Simulation summary

We ran MACE-MPA-0 (machine-learned potential) on tetragonal IrCo3CuAl3 (P4mm, tetragonal) (remark: without LO-TO splitting) and found that its top optical phonon is 386 cm-1.

When tetragonal NaMg4PAs2 (P4/mmm, tetragonal) is calculated with HSE06 hybrid DFT, the calculated smallest direct gap is 1.730 eV.

When orthorhombic Cu2CdGeS2Te2 (Fmm2, orthorhombic) (+1.5% strain along [001], no Poisson relaxation) is calculated with r2SCAN meta-GGA, the energy relative to the unstrained cell is 1.148 meV/atom and the uniaxial stress, positive in tension is 1.167 GPa.

We ran r2SCAN meta-GGA on tetragonal ScTiHf2Pd12 (I4/mmm, tetragonal) (-1.5% strain along [100], no Poisson relaxation) and found that its density of states within about 0.4 eV of the Fermi level is 0.147 states/eV per atom, its energy relative to the unstrained cell is 3.788 meV/atom and its uniaxial stress, positive in tension is -5.245 GPa.